{"compound": "CoN2O2I", "space_group": "Pnma", "system": "C substituting for N (site 1 of 2), 1 in 16", "method": "rVV10", "remark": "doubtful: the cell isn't fully relaxed", "substitution energy [eV]": -0.7}
{"compound": "La2Ir3PdAl4", "space_group": "P-4m2", "system": "Pt-for-Pd substitution (Pt_Pd), on 1 of 4 sublattice sites", "method": "SevenNet-l3i5 (machine-learned potential)", "substitution energy [eV]": -0.6}
{"compound": "HfRhPtZn", "space_group": "I-4m2", "system": "Ni-for-Pt substitution (Ni_Pt), on 1 of 8 sublattice sites", "method": "PET-OMat-S (machine-learned potential)", "substitution energy [eV]": 1.2}
{"compound": "Al7P5As2", "space_group": "Cm", "system": "Cd-for-Al substitution (Cd_Al) (site 6 of 7), on 1 of 21 sublattice sites", "method": "r2SCAN+D3(BJ)", "substitution energy [eV]": 2.1}
{"compound": "SrAu2Ge2", "space_group": "Cmme", "system": "As-for-Ge substitution (As_Ge) (4-fold site), on 1 of 12 sublattice sites", "method": "PET-OMat-S (machine-learned potential)", "substitution energy [eV]": -0.1}
{"compound": "Y2NO", "space_group": "R-3m", "system": "C-for-N substitution (C_N), on 1 of 7 sublattice sites", "method": "DFT-HSE06", "substitution energy [eV]": 2.0}
{"compound": "Ti3Ir2In3", "space_group": "P-62m", "system": "Nb-for-Ti substitution (Nb_Ti), on 1 of 9 sublattice sites", "method": "SOGGA", "remark": "doubtful: it includes the strain energy of another functional's geometry", "substitution energy [eV]": 0.8}
{"compound": "AgCu2I4", "space_group": "P-42m", "system": "Cd-for-Cu substitution (Cd_Cu), on 1 of 8 sublattice sites", "method": "DFT-PBEsol", "substitution energy [eV]": -1.1}